O vacancy with added H near the amorphous HfO₂/amorphous SiO₂ interface, in the amorphous HfO₂, 1.2 Å away from interface 1 | HSE06 hybrid DFT (remark: one site in one model; a metastable level; the glass itself may hold the carrier; this method missed its lab check) | transition level above valence band of amorphous HfO2 (+1/0) 4.64 eV
O vacancy near the amorphous HfO₂/amorphous Al₂O₃ interface, at a depth of 1.9 Å in amorphous Al₂O₃ from interface 2, with 3 Al and 1 Hf nearest neighbors | HSE06 hybrid DFT (remark: one site in one model; a metastable level; not converged with the cell's size; this method missed its lab check) | transition level above valence band of amorphous HfO2 (+1/0) 3.08 eV | transition level below conduction band of amorphous HfO2 (+1/0) 2.48 eV | transition level above valence band of amorphous Al2O3 (+1/0) 2.91 eV | transition level below conduction band of amorphous Al2O3 (+1/0) 2.53 eV